Computed values

* Cs5ClF4 (C2/m, no. 12): r²SCAN + spin-orbit coupling ΔSO 0.11 eV, VB spin splitting 0.00 meV, linear-in-k valence-band spin-splitting parameter 0.00 eV Å, magnitude of the conduction-band spin splitting 0.00 meV, conduction-band spin-splitting coefficient α 0.00 eV Å
* CaLuCuSe2S (Cmcm, no. 63): r²SCAN + spin-orbit coupling ΔSO 0.11 eV, VB spin splitting 0.00 meV, linear-in-k valence-band spin-splitting parameter 0.00 eV Å, magnitude of the conduction-band spin splitting 0.00 meV, conduction-band spin-splitting coefficient α 0.00 eV Å